First-principles data

| Crystal | Case | Method | Remark | Result |
|---|---|---|---|---|
| isolated neutral He–Ta atom pair | lowest electronic state found, relative to the separate atoms | scalar-relativistic LDA | not checked against measurements | interaction energy (0.35 Å apart) 663.4 eV; interaction energy (0.4 Å apart) 468.6 eV; interaction energy (0.45 Å apart) 337.8 eV; interaction energy (0.5 Å apart) 247.5 eV |
| an isolated pair of neutral He and Mn atoms | lowest electronic state found, relative to the separate atoms | scalar-relativistic PBE0 | not checked against measurements | interaction energy (2 Å apart) 0.709 eV; interaction energy (2.2 Å apart) 0.469 eV; interaction energy (2.4 Å apart) 0.303 eV; interaction energy (2.6 Å apart) 0.191 eV; interaction energy (2.8 Å apart) 0.117 eV; interaction energy (3 Å apart) 0.069 eV |
| isolated neutral S–W atom pair | lowest electronic state found, relative to the separate atoms | scalar-relativistic PBE0 | not checked against measurements; lacks spin-orbit coupling, which matters here | interaction energy (0.9 Å apart) 199.5 eV; interaction energy (1 Å apart) 124.3 eV; interaction energy (1.1 Å apart) 79.08 eV; interaction energy (1.2 Å apart) 50.17 eV; interaction energy (1.3 Å apart) 30.23 eV; interaction energy (1.4 Å apart) 17.09 eV |
| isolated neutral Se–Mo atom pair | lowest electronic state found, relative to the separate atoms | scalar-relativistic Hartree-Fock | not checked against measurements | interaction energy (0.3 Å apart) 8994.3 eV; interaction energy (0.35 Å apart) 6013.9 eV; interaction energy (0.4 Å apart) 4182.9 eV; interaction energy (0.45 Å apart) 3038.4 eV; interaction energy (0.5 Å apart) 2206.9 eV; interaction energy (0.6 Å apart) 1170.5 eV |
| isolated neutral Rh–Bi atom pair | lowest electronic state found, relative to the separate atoms | scalar-relativistic PBE0 | not checked against measurements | interaction energy (0.9 Å apart) 498.9 eV; interaction energy (1 Å apart) 317.7 eV; interaction energy (1.1 Å apart) 206.0 eV |
| isolated neutral Ba–Os atom pair | lowest electronic state found, relative to the separate atoms | scalar-relativistic LDA | not checked against measurements; lacks spin-orbit coupling, which matters here | interaction energy (1.2 Å apart) 122.4 eV; interaction energy (1.3 Å apart) 75.17 eV; interaction energy (1.4 Å apart) 45.27 eV; interaction energy (1.5 Å apart) 26.20 eV; interaction energy (1.6 Å apart) 14.05 eV; interaction energy (1.8 Å apart) 1.760 eV |
| an isolated pair of neutral Ar and V atoms | lowest electronic state found, relative to the separate atoms | scalar-relativistic Hartree-Fock | not checked against measurements | interaction energy (0.2 Å apart) 7994.7 eV; interaction energy (0.25 Å apart) 5105.8 eV; interaction energy (0.3 Å apart) 3355.0 eV; interaction energy (0.35 Å apart) 2296.1 eV; interaction energy (0.4 Å apart) 1622.3 eV; interaction energy (0.45 Å apart) 1177.2 eV |
| isolated neutral O–Ca atom pair | lowest electronic state found, relative to the separate atoms | scalar-relativistic MP2 | not checked against measurements | interaction energy (0.1 Å apart) 11714.1 eV; interaction energy (0.125 Å apart) 8218.3 eV; interaction energy (0.15 Å apart) 6052.8 eV; interaction energy (0.2 Å apart) 3554.2 eV; interaction energy (0.25 Å apart) 2228.5 eV; interaction energy (0.3 Å apart) 1477.5 eV |
| isolated neutral Pd–Cs atom pair | lowest electronic state found, relative to the separate atoms | scalar-relativistic CCSD(T) | not checked against measurements | interaction energy (0.45 Å apart) 4670.9 eV; interaction energy (0.5 Å apart) 3467.8 eV; interaction energy (0.6 Å apart) 1962.4 eV; interaction energy (0.9 Å apart) 449.9 eV; interaction energy (1 Å apart) 283.3 eV; interaction energy (1.1 Å apart) 177.9 eV |
| an isolated pair of neutral Y and Lu atoms | lowest electronic state found, relative to the separate atoms | scalar-relativistic CCSD(T) | not checked against measurements; less sure, as one determinant describes the pair poorly | interaction energy (0.5 Å apart) 3231.3 eV; interaction energy (2.6 Å apart) -0.617 eV |
| isolated neutral Na–Ag atom pair | lowest electronic state found, relative to the separate atoms | scalar-relativistic CCSD(T) | not checked against measurements | interaction energy (0.2 Å apart) 9487.9 eV; interaction energy (0.25 Å apart) 5827.1 eV; interaction energy (0.3 Å apart) 3819.1 eV; interaction energy (0.35 Å apart) 2650.9 eV; interaction energy (0.4 Å apart) 1908.7 eV; interaction energy (0.45 Å apart) 1383.1 eV |
| isolated neutral B–Co atom pair | lowest electronic state found, relative to the separate atoms | scalar-relativistic r2SCAN | not checked against measurements | interaction energy (0.1 Å apart) 9642.6 eV; interaction energy (0.125 Å apart) 6727.1 eV; interaction energy (0.15 Å apart) 4908.0 eV; interaction energy (0.2 Å apart) 2814.8 eV; interaction energy (0.25 Å apart) 1728.1 eV; interaction energy (0.3 Å apart) 1124.3 eV |
| isolated neutral Mg–P atom pair | lowest electronic state found, relative to the separate atoms | scalar-relativistic Hartree-Fock | not checked against measurements | interaction energy (1.5 Å apart) 10.54 eV; interaction energy (1.6 Å apart) 7.372 eV; interaction energy (1.8 Å apart) 3.401 eV; interaction energy (2 Å apart) 1.283 eV; interaction energy (2.2 Å apart) 0.161 eV |
| isolated neutral F–Co atom pair | lowest electronic state found, relative to the separate atoms | scalar-relativistic PBE0 | not checked against measurements | interaction energy (1.5 Å apart) -3.065 eV |
| isolated neutral Ar–I atom pair | lowest electronic state found, relative to the separate atoms | scalar-relativistic LDA | not checked against measurements | interaction energy (0.25 Å apart) 9842.7 eV; interaction energy (0.3 Å apart) 6504.3 eV; interaction energy (0.35 Å apart) 4387.1 eV; interaction energy (0.4 Å apart) 3081.7 eV; interaction energy (0.45 Å apart) 2243.3 eV; interaction energy (0.5 Å apart) 1685.0 eV |
| an isolated pair of neutral Tc and Te atoms | lowest electronic state found, relative to the separate atoms | scalar-relativistic MP2 | not checked against measurements | interaction energy (0.8 Å apart) 629.2 eV; interaction energy (0.9 Å apart) 396.7 eV; interaction energy (1 Å apart) 258.0 eV; interaction energy (1.1 Å apart) 169.9 eV; interaction energy (1.2 Å apart) 111.8 eV; interaction energy (1.3 Å apart) 72.89 eV |
| isolated neutral Ne–As atom pair | lowest electronic state found, relative to the separate atoms | scalar-relativistic ωB97M-V | not checked against measurements | interaction energy (1 Å apart) 51.54 eV; interaction energy (1.1 Å apart) 32.02 eV; interaction energy (1.2 Å apart) 20.48 eV; interaction energy (1.3 Å apart) 13.52 eV; interaction energy (1.4 Å apart) 9.224 eV; interaction energy (1.5 Å apart) 6.520 eV |
| an isolated pair of neutral Ba and Bi atoms | lowest electronic state found, relative to the separate atoms | scalar-relativistic CCSD(T) | not checked against measurements | interaction energy (0.45 Å apart) 6810.5 eV; interaction energy (0.5 Å apart) 4965.9 eV; interaction energy (0.6 Å apart) 2759.6 eV; interaction energy (0.7 Å apart) 1616.0 eV; interaction energy (0.8 Å apart) 999.2 eV; interaction energy (0.9 Å apart) 633.6 eV |
| an isolated pair of neutral Li and Kr atoms | lowest electronic state found, relative to the separate atoms | scalar-relativistic r2SCAN | not checked against measurements | interaction energy (2.4 Å apart) 0.258 eV; interaction energy (2.6 Å apart) 0.165 eV; interaction energy (2.8 Å apart) 0.113 eV; interaction energy (3 Å apart) 0.079 eV; interaction energy (3.25 Å apart) 0.046 eV |
| isolated neutral Fe–Se atom pair | lowest electronic state found, relative to the separate atoms | scalar-relativistic MP2 | not checked against measurements; less sure, as one determinant describes the pair poorly | interaction energy (1 Å apart) 98.98 eV |
| isolated neutral Na–Xe atom pair | lowest electronic state found, relative to the separate atoms | scalar-relativistic CCSD(T) | not checked against measurements | interaction energy (2 Å apart) 4.116 eV; interaction energy (2.2 Å apart) 2.158 eV; interaction energy (2.4 Å apart) 1.149 eV; interaction energy (2.6 Å apart) 0.632 eV; interaction energy (2.8 Å apart) 0.364 eV; interaction energy (3 Å apart) 0.221 eV |
| isolated neutral La–Hf atom pair | lowest electronic state found, relative to the separate atoms | scalar-relativistic r2SCAN | not checked against measurements; r2SCAN's free La atom has a configuration that isn't the lowest in CCSD(T); lacks spin-orbit coupling, which matters here | interaction energy (1.1 Å apart) 190.6 eV; interaction energy (1.2 Å apart) 123.2 eV; interaction energy (1.3 Å apart) 80.37 eV; interaction energy (1.4 Å apart) 52.02 eV; interaction energy (1.5 Å apart) 33.61 eV; interaction energy (1.6 Å apart) 21.19 eV |
| isolated neutral Se–Pd atom pair | lowest electronic state found, relative to the separate atoms | scalar-relativistic LDA | not checked against measurements | interaction energy (1.4 Å apart) 21.69 eV; interaction energy (1.5 Å apart) 11.67 eV; interaction energy (1.6 Å apart) 5.318 eV; interaction energy (1.8 Å apart) -1.135 eV; interaction energy (2 Å apart) -3.361 eV |
| isolated neutral Cr–Fe atom pair | lowest electronic state found, relative to the separate atoms | scalar-relativistic LDA | not checked against measurements | interaction energy (1.1 Å apart) 24.56 eV; interaction energy (1.2 Å apart) 10.82 eV; interaction energy (1.3 Å apart) 3.320 eV; interaction energy (1.4 Å apart) -0.492 eV; interaction energy (1.5 Å apart) -2.201 eV; interaction energy (1.6 Å apart) -2.766 eV |
| isolated neutral Li–Nb atom pair | lowest electronic state found, relative to the separate atoms | scalar-relativistic PBE0 | not checked against measurements | interaction energy (1.4 Å apart) 5.612 eV; interaction energy (1.5 Å apart) 4.074 eV; interaction energy (1.6 Å apart) 2.637 eV; interaction energy (1.8 Å apart) 0.894 eV; interaction energy (2 Å apart) -0.004 eV; interaction energy (2.2 Å apart) -0.444 eV |
| isolated neutral P–Kr atom pair | lowest electronic state found, relative to the separate atoms | scalar-relativistic PBE0 | not checked against measurements | interaction energy (0.5 Å apart) 1104.5 eV; interaction energy (0.6 Å apart) 620.6 eV; interaction energy (0.7 Å apart) 375.1 eV; interaction energy (0.8 Å apart) 243.4 eV; interaction energy (0.9 Å apart) 165.3 eV; interaction energy (1 Å apart) 113.1 eV |
| an isolated pair of neutral Br and Rh atoms | lowest electronic state found, relative to the separate atoms | scalar-relativistic ωB97M-V | not checked against measurements | interaction energy (0.3 Å apart) 9667.3 eV; interaction energy (0.45 Å apart) 3266.6 eV; interaction energy (0.5 Å apart) 2322.9 eV; interaction energy (0.6 Å apart) 1264.2 eV; interaction energy (0.7 Å apart) 748.8 eV; interaction energy (0.8 Å apart) 462.9 eV |
| an isolated pair of neutral Mo and Os atoms | lowest electronic state found, relative to the separate atoms | scalar-relativistic LDA | not checked against measurements | interaction energy (0.8 Å apart) 640.1 eV; interaction energy (0.9 Å apart) 375.4 eV; interaction energy (1 Å apart) 221.7 eV |
| isolated neutral W–Tl atom pair | lowest electronic state found, relative to the separate atoms | scalar-relativistic MP2 | not checked against measurements | interaction energy (0.9 Å apart) 545.5 eV; interaction energy (1 Å apart) 337.7 eV; interaction energy (1.1 Å apart) 214.7 eV |
| isolated neutral Ni–Au atom pair | lowest electronic state found, relative to the separate atoms | scalar-relativistic ωB97M-V | not checked against measurements | interaction energy (0.35 Å apart) 7799.2 eV; interaction energy (0.4 Å apart) 5296.1 eV; interaction energy (0.45 Å apart) 3726.0 eV; interaction energy (0.5 Å apart) 2684.8 eV; interaction energy (0.6 Å apart) 1422.9 eV; interaction energy (0.7 Å apart) 776.9 eV |
| isolated neutral Ne–Mn atom pair | lowest electronic state found, relative to the separate atoms | scalar-relativistic LDA | not checked against measurements | interaction energy (2.6 Å apart) 0.060 eV; interaction energy (2.8 Å apart) 0.014 eV; interaction energy (3 Å apart) -0.012 eV; interaction energy (3.25 Å apart) -0.025 eV |
| an isolated pair of neutral P and Ba atoms | lowest electronic state found, relative to the separate atoms | scalar-relativistic MP2 | not checked against measurements | interaction energy (1 Å apart) 164.1 eV; interaction energy (1.1 Å apart) 113.8 eV; interaction energy (1.2 Å apart) 78.24 eV; interaction energy (1.3 Å apart) 52.95 eV; interaction energy (1.4 Å apart) 35.20 eV; interaction energy (1.5 Å apart) 23.18 eV |